DFT results

Cl-terminated Ge(110), reaction PH3(g) + Cl* → PH2* + HCl(g) (exchange with a surface group; the two bonds swap partners) at a surface Ge atom, 1.36 nm² supercell by rev-vdW-DF2//r²SCAN+rVV10 (remark: not checked against measurements; includes the strain of a crowded layer) => adsorption energy before reaction (negative if bound) -0.27 eV, reaction energy (from the separated reactants to the separated products) -0.06 eV, reaction energy (from the separated reactants to the adsorbed products, before desorption) -0.24 eV, desorption energy of the gaseous product 0.18 eV
hydroxylated α-Al2O3(0001) with 15.3 bridging OH/nm², reaction O-AlMeCl* + O3 → O-AlCl(CH2-OOOH)* (oxidant's insertion; following O-H* + AlMe2Cl → O-AlMeCl* + CH4; the grafted Al is bonded to one O and two OH of the surface), 1.37 nm² supercell by RPBE//r²SCAN+rVV10 (remark: not checked against measurements) => adsorption energy before reaction (negative if bound) 0.11 eV, reaction energy (from the separated reactants to the product) -1.35 eV
MgCl2(10-14), ligand transfer Cl* + Htfac → tfac* + HCl (tfac = trifluoroacetylacetonate), which hands tfac to a top Mg atom (originally bonded to 5 Cl), 1.56 nm² cell by HSE06-D3(BJ)//r²SCAN+rVV10 (remark: not checked against measurements) => adsorption energy before reaction (negative if bound) -0.98 eV, reaction energy (from the separated reactants to the separated products) -0.04 eV, reaction energy (from the separated reactants to the adsorbed products, before desorption) 0.21 eV
HfF4(100), ligand transfer F* + AlH(CH3)2 → H* + AlF(CH3)2, which hands H to a top Hf atom (originally bonded to 6 F), 1.52 nm² supercell by RPBE//r²SCAN+rVV10 (remark: not checked against measurements) => adsorption energy before reaction (negative if bound) -0.67 eV, reaction energy (from the separated reactants to the separated products) 0.47 eV, reaction energy (from the separated reactants to the adsorbed products, before desorption) -0.37 eV, desorption energy of the gaseous product 0.84 eV
InAs(111)B-2×2 free of foreign adsorbates, reaction H2O(g) → OH* + H* (dissociative adsorption) at two atoms of one trimer (bare As and bare As), 1.92 nm² supercell by RPBE//r²SCAN+rVV10 (remark: not checked against measurements) => adsorption energy before reaction (negative if bound) 0.10 eV, reaction energy (from the separated reactants to the product) 0.82 eV
hydroxylated bixbyite Y2O3(111), with 3.1 bridging OH per nm², reaction O-H* + YCp3 → O-Y(C5H5)2* + CpH (first ligand exchange), 1.94 nm² cell by RPBE//r²SCAN+rVV10 (remark: not checked against measurements) => adsorption energy before reaction (negative if bound) 0.49 eV, reaction energy (from the separated reactants to the separated products) 0.32 eV, reaction energy (from the separated reactants to the separated products, at the best site found) -0.08 eV, reaction energy (from the separated reactants to the adsorbed products, before desorption) 0.59 eV, desorption energy of the gaseous product -0.28 eV
α-cristobalite SiO2(101) with 4.9 single silanols per nm², reaction Sn-O-H* + InMe3 → Sn-O-InMe2* + CH4 (next cycle's ligand exchange; following O-H* + SnCl4 → O-SnCl3* + HCl and then O-SnCl3* + H2O → O-SnCl2(OH)* + HCl and then O-SnCl2(OH)* + H2O → O-SnCl(OH)2* + HCl and then O-SnCl(OH)2* + H2O → O-Sn(OH)3* + HCl; the grafted Sn is bonded to one O and one OH of the surface), 1.63 nm² cell by RPBE//r²SCAN+rVV10 (remark: not checked against measurements; the starting surface has a lower form) => adsorption energy before reaction (negative if bound) 0.16 eV
H-terminated Si(111) (one H per surface Si atom), etch step (*Si)3Si(CH3) + HCl(g) → (*Si)2SiCl(CH3) + *SiH (HCl breaking the Si-Si back bond), cell area 1.15 nm² by HSE06-D3(BJ)//r²SCAN+rVV10 with a ωB97M-V cluster correction (remark: not checked against measurements) => adsorption energy before reaction (negative if bound) -0.15 eV, reaction energy (from the separated reactants to the product) 0.13 eV
bare β-Si3N4(0001), reaction ZrCp(NMe2)3 → Zr(C5H5)(NMe2)2* + NMe2* (dissociative adsorption), 1.50 nm² cell by RPBE//r²SCAN+rVV10 (remark: not checked against measurements) => adsorption energy before reaction (negative if bound) -2.69 eV, reaction energy (from the separated reactants to the product) -1.76 eV
clean (10-10) face of GaN in which one silicon atom occupies the nearest like surface site sharing no bond with the reaction site, reaction NH3(g) → NH2* + H* (dissociative adsorption; NH2 goes to the Ga atom and H to the N atom) at two bonded surface atoms (bare Ga and bare N), 1.32 nm² supercell by HSE06-D3(BJ)//r²SCAN+rVV10 (remark: not checked against measurements; the adsorbed state is at another site) => adsorption energy before reaction (negative if bound) -1.97 eV
SnF4(001), ligand transfer F* + AlCl(CH3)2 → Cl* + AlF(CH3)2, which hands Cl to a top Sn atom (originally bonded to 6 F), 1.65 nm² supercell by HSE06-D3(BJ)//r²SCAN+rVV10 (remark: not checked against measurements) => adsorption energy before reaction (negative if bound) -1.32 eV, reaction energy (from the separated reactants to the separated products) -0.57 eV, reaction energy (from the separated reactants to the adsorbed products, before desorption) -1.64 eV, desorption energy of the gaseous product 1.06 eV
hydroxylated wurtzite ZnO(10-10) with 3.0 singly coordinated (terminal) OH, 3.0 bridging OH and 3.0 H2O per nm², reaction O-H* + Hf(NMe2)4 → O-Hf(NMe2)3* + HNMe2 (first ligand exchange), 1.34 nm² supercell by rev-vdW-DF2//r²SCAN+rVV10 (remark: not checked against measurements) => adsorption energy before reaction (negative if bound) -1.19 eV, reaction energy (from the separated reactants to the separated products) -1.38 eV, reaction energy (from the separated reactants to the separated products, at the best site found) -1.43 eV, reaction energy (from the separated reactants to the adsorbed products, before desorption) -1.37 eV
α-AlF3(01-12) with an added AlF3 monomer, ligand transfer F* + AlCl(CH3)2 → Cl* + AlF(CH3)2, which hands Cl to the added Al atom (originally bonded to 5 F; already with 2 Cl in place of as many F), 1.92 nm² supercell by rev-vdW-DF2//r²SCAN+rVV10 (remark: not checked against measurements) => adsorption energy before reaction (negative if bound) -2.00 eV, reaction energy (from the separated reactants to the separated products) 0.18 eV
β-ZrF4(100) plus one ZrF4 formula unit, ligand transfer F* + AlCl(CH3)2 → Cl* + AlF(CH3)2, which hands Cl to the added Zr atom (originally bonded to 6 F; already with 2 Cl in place of as many F), 1.54 nm² supercell by RPBE//r²SCAN+rVV10 (remark: not checked against measurements) => adsorption energy before reaction (negative if bound) -0.42 eV, reaction energy (from the separated reactants to the separated products) 0.19 eV, reaction energy (from the separated reactants to the adsorbed products, before desorption) -0.08 eV, desorption energy of the gaseous product 0.27 eV, reaction energy (from the separated reactants to the separated products, in the surface's lowest form found) 0.10 eV
hydroxylated β-Ga2O3(010), with 5.8 terminal OH and 5.8 bridging OH per nm², reaction O-H* + GaBr3 → O-GaBr2* + HBr (first ligand exchange), 1.37 nm² cell by RPBE//r²SCAN+rVV10 (remark: not checked against measurements) => adsorption energy before reaction (negative if bound) -0.43 eV, reaction energy (from the separated reactants to the separated products) 0.15 eV, reaction energy (from the separated reactants to the separated products, at the best site found) -0.07 eV, reaction energy (from the separated reactants to the adsorbed products, before desorption) 0.16 eV, desorption energy of the gaseous product -0.01 eV
clean Nb(110) surface, etch step NF3(g) → 3 F (each on 3 Nb) + N (on 3 Nb) (NF3 breaking its N-F bond), 1.23 nm² supercell by r²SCAN+rVV10 (remark: not checked against measurements) => adsorption energy before reaction (negative if bound) -0.34 eV, reaction energy (from the separated reactants to the product) -15.52 eV